Q: What does rev-vdW-DF2//r2SCAN+rVV10 give for the reaction NH3(g) + CH3* → NH2* + CH4(g) (exchange with a surface group; the molecule's H atom bonds to the surface group's C atom, and the rest of the molecule stays on the surface) at a surface Ga atom on otherwise clean (10-10) surface of GaN subjected to +3.0% strain in the surface plane (N-H at a neighbouring site, 1.40 nm² periodic surface cell) (remark: not checked against measurements)?
A: The adsorption energy before reaction (negative if bound) is -1.43 eV, the reaction energy (from the separated reactants to the separated products) is 0.08 eV, the reaction energy (from the separated reactants to the adsorbed products, before desorption) is -0.15 eV and the desorption energy of the gaseous product is 0.23 eV.

Q: What does r2SCAN+rVV10//rev-vdW-DF2 give for CH2CC_ads → CHCC_ads + H_ads on silicon-terminated CoSi2(111) (remark: the same calculation in rev-vdW-DF2 missed its lab check)?
A: The activation barrier from the adsorbed reactant is 1.09 eV.

Q: What does PBE0-D3(BJ) give for gaseous Ti(OMe)4(NMe3)?
A: The dipole moment is 1.28 D, the HOMO energy is -7.12 eV, the computed HOMO-LUMO gap is 6.28 eV, the zero-point energy is 761.5 kJ/mol, the standard entropy at 298 K is 622 J/(mol K) and the harmonic wavenumber of the strongest infrared band is 1147 cm-1.

Q: What does r²SCAN give for NbSn2 (space group Fddd, #70) (relaxed using the r2SCAN functional, a the shortest axis and c the longest)?
A: The product ρλ of resistivity and mean free path (constant mean free path, along a) is 21.7 ×10⁻¹⁶ Ω m², the product ρλ of resistivity and mean free path (constant mean free path, along b) is 16.8 ×10⁻¹⁶ Ω m², the product ρλ of resistivity and mean free path (constant mean free path, along c) is 26.1 ×10⁻¹⁶ Ω m² and the product ρλ of resistivity and mean free path (constant mean free path, from the conductivity's mean over directions) is 20.8 ×10⁻¹⁶ Ω m².

Task: estimate the PBE0-D3(BJ) result for the gas-phase reaction Ni(C2H4)(CO)3 → Ni(C2H4)(CO)2 + CO (remark: this method missed its lab check).
Answer: bond dissociation enthalpy at 298 K 67.6 kJ/mol and reaction entropy at 298 K and 1 bar 137 J/(mol K)

Q: What does RPBE give for Cl substituting for Co at the coincidence interface of Si-terminated CoSi2(111) with Ta-terminated WC-type TaN(0001) (one solute atom per 0.86 nm², matched at 7:12 surface cells, rotated by 10.9°, TaN strained by -2.2% and -2.2%) (remark: the same calculation in r2SCAN missed its lab check; an idealized interface, with no sites tried inside the TaN; the conductor would break within itself first)?
A: The Rice-Wang change in the work of separation per solute atom (negative if embrittling) (solute on the TaN fracture surface) is -4.23 eV.

Q: What does r2SCAN with half a core hole give for an O atom (neighbours Zn at 1.91 Å (which has 4 O), Zn at 1.97 Å (4 O), In at 2.08 Å (5 O), In at 2.56 Å (6 O)) in melt-quenched amorphous InGaZnO4 (quench rate 3 K/ps) (pristine, quenched model 2, 1 eV broadening, energies calibrated against the measured ZnO peak) (remark: such values missed their lab check; a learned potential made the glass)?
A: The onset of the O K-edge absorption (where the cross-section reaches 0.25 Mb) is 531.25 eV, the centroid of the O K-edge absorption (over 528 to 548 eV) is 538.83 eV, the peak energy of the O K-edge absorption (1st of 3 peaks) is 534.7 eV, the peak energy of the O K-edge absorption (2nd of 3 peaks) is 538.2 eV and the peak energy of the O K-edge absorption (3rd of 3 peaks) is 541.7 eV.

Q: What does r2SCAN-D4/SMD//B3LYP-D4 with 12 explicit outer waters give for the aqueous acid–base equilibrium [Si(H3SiO4)2(OH)2] ⇌ H⁺ + [Si(H2SiO4)(H3SiO4)(OH)2]⁻ (ligand, in any protonation state: silicate) (remark: the same calculation in ωB97M-V/SMD missed its lab check; the method's mean absolute error on like measurements is 2.6 log units)?
A: The pKa at 25 °C is 2.3.

Task: estimate the PBE0-D3(BJ)/SMD//B3LYP-D4 result for HCl attack on a TaO(OH)2-OTaO(OH)2 cluster representing Ta2O5 with Ta–O bond rupture in aqueous medium (3 extra explicit H2O, [preassociated etchant] = 1 M, via initial coordination of the entering group to the metal) (remark: this method missed its lab check; includes the metal's uptake of water; the metal may hold too few waters; forms with a further bridge, which can be much lower, were left out).
Answer: Gibbs energy of the reactant complex relative to the separated reactants (25 °C) -70.2 kJ/mol, Gibbs energy of the first transition state relative to the separated reactants (Ta-Cl forms, 25 °C) -31.0 kJ/mol, Gibbs energy of the intermediate relative to the separated reactants (with the bond whole and a new group other than water on the metal, 25 °C) -59.9 kJ/mol and Gibbs energy of the product complex relative to the separated reactants (25 °C) -48.4 kJ/mol

Task: estimate the transition-state theory on PBE0-D3(BJ) result for the gas-phase reaction As(OiPr)3 + H2O → As(OH)(OiPr)2 + iPrOH (remark: not checked against measurements; the barrier from the reactants' complex may be much higher).
Answer: log10 of the rate per molecule in s⁻¹ under 100 Pa of the co-reactant (200 °C) -8.3, log10 of the rate per molecule in s⁻¹ under 100 Pa of the co-reactant (300 °C) -6.5 and log10 of the rate per molecule in s⁻¹ under 100 Pa of the co-reactant (400 °C) -5.3

Q: What does transition-state theory with Eckart tunneling on PBE0-D3(BJ)//ωB97X-D3(BJ) (ωB97X-V for some structures) give for the gas-phase reaction MoOF4 + Si(CH3)(OSiH3)3 → MoO(CH3)F3 + SiF(OSiH3)3 (second reactant: a molecular model of a methyl; surface modeled: a low-k organosilicate) (remark: not checked against measurements; another of the model's groups binds in the highest saddle, which may lie too low)?
A: The log10 of the rate constant in cm³ molecule⁻¹ s⁻¹ (100 °C, high-pressure limit) is -38.1, the log10 of the rate constant in cm³ molecule⁻¹ s⁻¹ (200 °C, high-pressure limit) is -33.4, the log10 of the rate constant in cm³ molecule⁻¹ s⁻¹ (300 °C, high-pressure limit) is -30.3 and the log10 of the rate constant in cm³ molecule⁻¹ s⁻¹ (400 °C, high-pressure limit) is -28.1.

Task: estimate the PBE0-D3(BJ)//ωB97X-D3(BJ) result for gaseous WCl3(OH)⁻ (quartet, anion of: trichloro(hydroxo)tungsten) (remark: the doublet is spin-contaminated, so the true gap may differ much).
Answer: electronic energy of the doublet relative to the quartet 0.37 eV

Q: What does RPBE//r2SCAN+rVV10 give for the etch step H(g) → H (on its neighbour Ge), with the surface's Ge-Ge parted (the first reaction of H• near the Ge-Ge back bond of (*Ge)2GeCl2; once the site has reacted with 1 Cl2) on germanium (100)-(2×1) with a single chlorine on each dimer atom (1.28 nm² supercell) (remark: not checked against measurements; includes the strain of a crowded layer)?
A: The adsorption energy before reaction (negative if bound) is 0.09 eV and the reaction energy (from the separated reactants to the product) is -0.96 eV.

Q: What does optB88-vdW on rev-vdW-DF2 geometries give for an ordered monolayer of the phosphonic acid C11H25O3P (R-PO(OH)2 → RPO3H* + ½ H2, R = undecyl) on clean TiN(100) surface (areal density 3.2 nm⁻², 2-molecule supercell) (remark: this kind of calculation missed its lab check; such changes were mostly too negative; noisy by about 0.05 eV)?
A: The change in work function on coating is 0.36 eV.

Q: What does harmonic transition-state theory on rev-vdW-DF2 give for the reaction Al(CH3CH(CH2)CH3)2* → Al(CH3CH(CH2)CH3)* + CH3CH(CH2)CH3* on Al-terminated Al3Ta(110) (remark: this method missed its lab check on barriers; only an estimate, as no saddle converged)?
A: The log10 of the forward rate constant in s⁻¹ (200 °C) is 9.9, the log10 of the forward rate constant in s⁻¹ (300 °C) is 10.4, the log10 of the forward rate constant in s⁻¹ (400 °C) is 10.7 and the log10 of the backward rate constant in s⁻¹ (300 °C, per site at unit coverages) is 12.1.

Q: What does HSE06 on r2SCAN geometries give for an O atom (bonded to 1 In, 1 Ga and 2 Zn at 1.87 to 2.24 Å) (the higher in coupling of 2 such) in a-InGaZnO (In:Ga:Zn = 1:3:6) (defect-free, melt-quenched sample 3) (remark: such values missed their lab check; a learned potential made the glass)?
A: The quadrupole coupling C_Q of ¹⁷O is 2.88 MHz.

Task: estimate the PBEsol result for Si-doped Σ5 (310)[001] symmetric tilt grain boundary of bcc W (solute coverage of one atom per 0.79 nm²) (remark: only its sign in r2SCAN was checked against measurements).
Answer: Rice-Wang change in the work of separation per solute atom (negative if embrittling) (solute at its most stable site on either fracture surface) -1.55 eV

Q: What does r2SCAN-D4//ωB97X-D3(BJ) give for the gas-phase EI fragmentation SnClBr2 + e⁻ → [SnClBr]⁺ + Br + 2e⁻ (remark: not checked against measurements)?
A: The thermochemical threshold energy at 0 K is 11.17 eV.

Q: What does transition-state theory on HSE06-D3(BJ)//r2SCAN+rVV10 give for the reaction SiH4(g) → SiH3* + H* (dissociative adsorption) at neighbouring atoms of two dimers in one row (bare Si and bare Si) on clean Si(001)-2×1 (2.36 nm² cell) (remark: r2SCAN+rVV10 missed its lab check on barriers; a state with two lone dangling bonds may have a lower, spin-polarized form)?
A: The log10 of the rate constant of crossing the barrier in s⁻¹ (from the adsorbed state, 800 °C) is 10.2 and the log10 of the rate constant of crossing the barrier in s⁻¹ (from the adsorbed state, 1000 °C) is 10.6.

Q: What does DD-PBE0 give for missing oxygen atom in amorphous In-Ga-Zn oxide with In, Ga and Zn in the atomic ratio 1:3:2 (EF = E_CBM, μ = ½E(O2)) (remark: a learned potential made the glass; not checked against measurements)?
A: The standard deviation over samples of the lowest formation energy plus long-range migration barrier (charge +2) is 0.18 eV.

Q: What does ωB97M-V//ωB97X-D3(BJ) give for the gas-phase dissociative electron attachment e⁻ + InH2(hmds) → InH(hmds)⁻ + H (hmds: bis(trimethylsilyl)amido) (remark: not checked against measurements)?
A: The thermochemical threshold energy at 0 K is 0.98 eV.

Task: estimate the r²SCAN result for an O atom (bonded to 3 In; 3.93 Å from the defect) at interstitial H (charge +1; as a hydroxyl; nearest metals Zn at 2.3 Å, In at 2.6 Å, In at 2.7 Å, In at 2.8 Å and In at 2.9 Å) in a-InGaZnO (In:Ga:Zn = 5:1:3) (remark: such values missed their lab check; a learned potential made the glass).
Answer: quadrupole coupling C_Q of ¹⁷O 5.13 MHz and field-gradient asymmetry η 0.52

Q: What does r2SCAN+rVV10 give for a Hf atom (bonded to 4 Cl, and to O of the surface) of intact adsorbed HfCl4 on bare MgO(100) (coverage 0.71 per nm²) (remark: a bond of the surface opens)?
A: The bond length Hf-Cl is 2.42 Å, the bond length Hf-O (to the surface) is 1.92 Å and the height above the adsorbate-free surface's top heavy atom is 2.4 Å.

Q: What does r2SCAN on HSE06 geometries give for interstitial C in wurtzite AlN (space group P63mc) (charge +1, spin 1/2, about Cs symmetry, nucleus: Al with 4 N at 1.86 to 1.90 Å, 4.46 Å from the atom with the most spin, mean of 2 alike) (remark: the isotropic part lacks core polarization)?
A: The isotropic ²⁷Al hyperfine coupling a is 7.27 MHz and the axial ²⁷Al hyperfine coupling b (A∥ = a + 2b) is 0.58 MHz.

Task: estimate the rev-vdW-DF2 result for the Ru(10-11) surface with adsorbed Ru(acac)3 (acac: acetylacetonate) (remark: close to its periodic image, so may depend on the cell's size).
Answer: shortest bond from adsorbate Ru to surface Ru 2.63 Å, shortest bond from adsorbate C to surface Ru 2.18 Å, shortest bond from adsorbate O to surface Ru 2.05 Å, shortest bond from adsorbate H to surface Ru 1.88 Å, longest C-C bond length within the adsorbate 1.52 Å and longest Ru-O bond length within the adsorbate 2.09 Å

Q: What does RPBE//rev-vdW-DF2 give for the surface reaction cyclo[CH2CH2CH2CH2CH2]* → cyclo[CH2CH2CH2CH2CH]* + H* over the Al-terminated (110) plane of Al3Ti (remark: the reactant is unbound in this method, so this means little)?
A: The activation barrier from the adsorbed reactant is 1.76 eV.

Q: What does rev-vdW-DF2 give for BiBr3 in solid form (P21/c molecular crystal with 4 formula units in the primitive unit cell) (remark: this method missed its lab check on differences between like compounds; probably too high, as the crystal has no thermal expansion or disorder; the crystal's bond lengths may be wrong, to judge by measurements)?
A: The sublimation entropy at 298 K and 1 bar is 192 J/(mol K).

Task: estimate the rev-vdW-DF2 result for SiBrCl3(a) → SiCl3(a) + Br(a) on the Si-terminated (112) face of the tetragonal polymorph of WSi2.
Answer: Si-Br distance in the transition state (breaking bond) 2.30 Å, magnitude of the transition state's imaginary frequency (rigid slab) 72 cm-1, net Bader charge on the adsorbate in the transition state -0.30 e and zero-point correction to the forward barrier -0.02 eV

Task: estimate the rev-vdW-DF2 result for SF6 adsorbed on a bare RuAl(110) slab (coverage 1.00 per nm², reacted: split into SF3 (on Ru), 2 × F (on Al and Ru) and F (on Al), 3 S-F bonds opened) (remark: the same calculation in r2SCAN+rVV10 missed its lab check; other products may be lower).
Answer: reactive adsorption energy from the gas (negative if exothermic) -5.80 eV

Q: What does ωB97M-V without VV10//ωB97X-D3(BJ) give for gaseous BiF5 (name: bismuth pentafluoride) (remark: not checked against measurements)?
A: The mean static electronic polarizability is 6.64 Å³.

Q: What does r²SCAN give for one carbon atom captured by a single vacancy in Pt (space group Fm-3m, #225) (exposed to CH4 and H2 at 1 bar each, equilibrium vacancy population, compound formation suppressed) (remark: not checked against measurements; run without spin, though r2SCAN would give the crystal moments)?
A: The log10 of the solubility in C atoms per host atom (100 °C) is -34.4, the log10 of the solubility in C atoms per host atom (400 °C) is -16.4 and the log10 of the solubility in C atoms per host atom (800 °C) is -7.8.

Q: What does rev-vdW-DF2 with HSE06 band edges give for a substitutional vanadium impurity at the In site in InP (using elemental reference phases for the atomic chemical potentials) (remark: not checked against measurements)?
A: The formation energy with Fermi level in mid gap is 0.53 eV and the most stable charge with Fermi level in mid gap is 0.00 e.